Calculations on the reaction Ge2H6(g) + H* → GeH3* + GeH4(g) (exchange with a surface group; the molecule's Ge atom gives one of its own H atoms to the leaving group, and takes the surface's) at a surface Ge atom on H-terminated Ge(111) (1.25 nm² cell) with r2SCAN+rVV10 yield a length of the new Ge-Ge bond in the product of 2.42 Å and a length of the new Ge-H bond in the product of 1.53 Å.
Calculations on the reaction Ge2H6(g) → GeH3* + GeH3* (dissociative adsorption; the two halves go to facing atoms of two dimer rows) at whichever two nearby dimer atoms give the lowest path (bare Ge and bare Ge) on clean Si(001)-(2×1) with a top layer of Ge (2.36 nm² cell) with r2SCAN+rVV10 yield a length of the new Ge-Ge bond in the product (shorter of two) of 2.42 Å and a length of the new Ge-Ge bond in the product (longer of two) of 2.42 Å.